Computed values

Task: estimate the r2SCAN-D4//ωB97X-D3(BJ) result for the gas-phase reaction Rh(cod)Cp + PH3 → Rh(PH2)(cod) + CpH (cod: 1,5-cyclooctadiene) (remark: the same calculation in ωB97M-V missed its lab check on activation energies; the saddle lies below the separated products).
Answer: enthalpic barrier at 298 K from infinitely separated reactants along the singlet reaction path 82.7 kJ/mol

Task: estimate the PBE0-D3(BJ)//ωB97X-D3(BJ) result for the reaction CoCl2(g) + SiH2Cl2(g) → Co(SiHCl2)Cl(g) + HCl(g) (remark: not checked against measurements; the saddle lies below the separated products).
Answer: activation enthalpy ΔH‡ at 298 K (quartet pathway, relative to isolated reactants) 124.3 kJ/mol